DFT results

DFT (r2SCAN) predicts that an O vacancy with one H 2.1 Å away (charge 0; as H on metal; the missing O was bonded to 2 Ga; the metals nearest to the vacant site are Ga at 1.2 Å, Ga at 2.2 Å, Ga at 3.2 Å, Ga at 3.5 Å and Ga at 3.5 Å) in amorphous Ga2O3 (remark: not checked against measurements; a learned potential made the glass; this form is never the stable one in HSE06) has a standard deviation of the whole ESR pattern from In, Ga and H hyperfine splittings of 61.2 mT, a standard deviation of the whole ESR pattern from In, Ga and H hyperfine splittings (without the nucleus that adds most) of 11.1 mT and a participation ratio of the spin (as a share of a cell of about 180 atoms) of 0.025. LAK on r2SCAN geometries gives an O vacancy with one H 2.7 Å away (charge 0; as H on metal; the missing O was bonded to 1 In, 1 Ga and 1 Zn; the metals nearest to the vacant site are In at 2.0 Å, Zn at 2.1 Å, Zn at 2.3 Å, Zn at 3.1 Å and In at 3.2 Å) in amorphous InGaZnO4 (remark: not checked against measurements; a learned potential made the glass; the structure isn't a minimum in HSE06; it may ionize in a larger cell; this form is never the stable one in HSE06) a standard deviation of the whole ESR pattern from In, Ga and H hyperfine splittings of 527.8 mT, a standard deviation of the whole ESR pattern from In, Ga and H hyperfine splittings (without the nucleus that adds most) of 32.3 mT and a participation ratio of the spin (as a share of a cell of about 170 atoms) of 0.043. LAK on r2SCAN geometries gives an O vacancy with one H 2.3 Å away (charge 0; as H on metal; the missing O was bonded to 1 Ga and 2 Zn; the metals nearest to the vacant site are Ga at 1.7 Å, Zn at 1.8 Å, Zn at 2.2 Å, Zn at 2.6 Å and Ga at 3.2 Å) in amorphous In-Ga-Zn-O (In:Ga:Zn = 1:3:6) (remark: not checked against measurements; a learned potential made the glass; this form is never the stable one in HSE06) a standard deviation of the whole ESR pattern from In, Ga and H hyperfine splittings of 96.3 mT, a standard deviation of the whole ESR pattern from In, Ga and H hyperfine splittings (without the nucleus that adds most) of 10.2 mT and a participation ratio of the spin (as a share of a cell of about 150 atoms) of 0.042. DFT (r2SCAN) predicts that an O vacancy with one H 3.1 Å away (charge 0; as H on metal; the missing O was bonded to 1 In, 1 Ga and 2 Zn; the metals nearest to the vacant site are Zn at 1.9 Å, In at 2.2 Å, In at 2.4 Å, Ga at 2.7 Å and Ga at 3.4 Å) in amorphous In-Ga-Zn-O (In:Ga:Zn = 4:2:3) (remark: not checked against measurements; a learned potential made the glass; it may ionize in a larger cell; this form is never the stable one in HSE06) has a standard deviation of the whole ESR pattern from In, Ga and H hyperfine splittings of 324.7 mT, a standard deviation of the whole ESR pattern from In, Ga and H hyperfine splittings (without the nucleus that adds most) of 33.2 mT and a participation ratio of the spin (as a share of a cell of about 170 atoms) of 0.061. DFT (r2SCAN) predicts that an O vacancy holding one H (charge 0; as H on metal; the missing O was bonded to 1 Ga and 2 Zn; nearest metals Zn at 1.2 Å, Ga at 1.7 Å, Zn at 2.5 Å, Zn at 3.3 Å and Ga at 3.4 Å) in amorphous GaZnO_x (Ga/Zn = 1/2) (remark: not checked against measurements; a learned potential made the glass; it may ionize in a larger cell; this form is never the stable one in HSE06) has a standard deviation of the whole ESR pattern from In, Ga and H hyperfine splittings of 72.5 mT, a standard deviation of the whole ESR pattern from In, Ga and H hyperfine splittings (without the nucleus that adds most) of 4.0 mT and a participation ratio of the spin (as a share of a cell of about 160 atoms) of 0.048. HSE06 on r2SCAN geometries gives an O vacancy with one H 2.6 Å away (charge 0; as H on metal; the missing O was bonded to 3 In and 1 Zn; the metals nearest to the vacant site are In at 1.8 Å, Zn at 1.9 Å, In at 2.2 Å, In at 2.7 Å and In at 3.4 Å) in amorphous InZnO_x (In/Zn = 2/1) (remark: not checked against measurements; a learned potential made the glass; the structure isn't a minimum in HSE06; it may ionize in a larger cell; this form is never the stable one in HSE06) a standard deviation of the whole ESR pattern from In, Ga and H hyperfine splittings of 207.4 mT, a standard deviation of the whole ESR pattern from In, Ga and H hyperfine splittings (without the nucleus that adds most) of 17.4 mT and a participation ratio of the spin (as a share of a cell of about 170 atoms) of 0.048. HSE06 on r2SCAN geometries gives an O vacancy holding one H (charge 0; as H on metal; the missing O was bonded to 3 Ga and 1 Zn; nearest metals Ga at 1.6 Å, Ga at 1.9 Å, Ga at 2.0 Å, Zn at 2.6 Å and Ga at 3.5 Å) in amorphous GaZnO_x (Ga/Zn = 5/1) (remark: not checked against measurements; a learned potential made the glass; this form is never the stable one in HSE06) a standard deviation of the whole ESR pattern from In, Ga and H hyperfine splittings of 85.9 mT, a standard deviation of the whole ESR pattern from In, Ga and H hyperfine splittings (without the nucleus that adds most) of 25.0 mT and a participation ratio of the spin (as a share of a cell of about 170 atoms) of 0.036. DFT (r2SCAN) gives an O vacancy holding one H (charge 0; as H on metal; the missing O was bonded to 4 Zn; nearest metals Zn at 1.9 Å, Zn at 1.9 Å, Zn at 2.2 Å, Zn at 2.7 Å and Zn at 2.9 Å) in amorphous GaZnO_x (Ga/Zn = 1/5) (remark: not checked against measurements; a learned potential made the glass; it may ionize in a larger cell; this form is never the stable one in HSE06) a standard deviation of the whole ESR pattern from In, Ga and H hyperfine splittings of 3.5 mT, a standard deviation of the whole ESR pattern from In, Ga and H hyperfine splittings (without the nucleus that adds most) of 2.5 mT and a participation ratio of the spin (as a share of a cell of about 150 atoms) of 0.062. LAK on r2SCAN geometries predicts that an O vacancy (charge +1; the missing O was bonded to 2 Ga and 1 Zn; nearest metals Ga at 1.7 Å, Zn at 1.7 Å, Ga at 2.9 Å, Ga at 3.1 Å and Ga at 3.3 Å) in amorphous In-Ga-Zn-O (In:Ga:Zn = 1:4:1) (remark: not checked against measurements; a learned potential made the glass; this form is never the stable one in HSE06) has a standard deviation of the whole ESR pattern from In, Ga and H hyperfine splittings of 98.5 mT, a standard deviation of the whole ESR pattern from In, Ga and H hyperfine splittings (without the nucleus that adds most) of 6.3 mT and a participation ratio of the spin (as a share of a cell of about 170 atoms) of 0.034. LAK on r2SCAN geometries predicts that interstitial H (charge 0; as H on metal; nearest metals Zn at 1.8 Å, In at 2.2 Å, In at 2.8 Å, In at 3.0 Å and Zn at 3.1 Å) in amorphous InZnO_x (In/Zn = 5/1) (remark: not checked against measurements; a learned potential made the glass; the structure isn't a minimum in HSE06; this form is never the stable one in HSE06) has a standard deviation of the whole ESR pattern from In, Ga and H hyperfine splittings of 25.6 mT, a standard deviation of the whole ESR pattern from In, Ga and H hyperfine splittings (without the nucleus that adds most) of 13.9 mT and a participation ratio of the spin (as a share of a cell of about 170 atoms) of 0.032. DFT (r2SCAN) predicts that an O vacancy with one H 2.1 Å away (charge 0; as H on metal; the missing O was bonded to 4 Zn; the metals nearest to the vacant site are Zn at 1.9 Å, Zn at 2.0 Å, Zn at 2.1 Å, Zn at 2.4 Å and Zn at 2.7 Å) in amorphous InZnO_x (In/Zn = 1/5) (remark: not checked against measurements; a learned potential made the glass; it may ionize in a larger cell; this form is never the stable one in HSE06) has a standard deviation of the whole ESR pattern from In, Ga and H hyperfine splittings of 17.9 mT, a standard deviation of the whole ESR pattern from In, Ga and H hyperfine splittings (without the nucleus that adds most) of 9.4 mT and a participation ratio of the spin (as a share of a cell of about 150 atoms) of 0.094. HSE06 on r2SCAN geometries predicts that an O vacancy with one H 3.1 Å away (charge 0; as H on metal; the missing O was bonded to 2 In and 2 Ga; the metals nearest to the vacant site are Zn at 2.2 Å, In at 2.2 Å, In at 2.3 Å, In at 2.5 Å and Ga at 3.6 Å) in amorphous In-Ga-Zn-O (In:Ga:Zn = 3:2:1) (remark: not checked against measurements; a learned potential made the glass; it may ionize in a larger cell; this form is never the stable one in HSE06) has a standard deviation of the whole ESR pattern from In, Ga and H hyperfine splittings of 380.8 mT, a standard deviation of the whole ESR pattern from In, Ga and H hyperfine splittings (without the nucleus that adds most) of 50.6 mT and a participation ratio of the spin (as a share of a cell of about 170 atoms) of 0.048. LAK on r2SCAN geometries gives an O vacancy holding one H (charge 0; as H on metal; the missing O was bonded to 1 Ga and 3 Zn; nearest metals Zn at 1.9 Å, Zn at 2.1 Å, Ga at 2.1 Å, Zn at 3.0 Å and Ga at 3.3 Å) in amorphous Ga-Zn oxide (Ga:Zn = 1:1) (remark: not checked against measurements; a learned potential made the glass; the structure isn't a minimum in HSE06; it may ionize in a larger cell; this form is never the stable one in HSE06) a standard deviation of the whole ESR pattern from In, Ga and H hyperfine splittings of 8.5 mT, a standard deviation of the whole ESR pattern from In, Ga and H hyperfine splittings (without the nucleus that adds most) of 6.2 mT and a participation ratio of the spin (as a share of a cell of about 160 atoms) of 0.050.